Within DFT-PBEsol, random substitution of aluminum by tin in aluminum in No. 225 (concentration of 5.8 per 100 host sites) is found to have a typical Sn–Sn nearest-neighbor distance of 3.66 Å, a typical separation of Sn from its nearest Al neighbour of 2.89 Å and a typical Al–Al nearest-neighbor distance of 2.80 Å.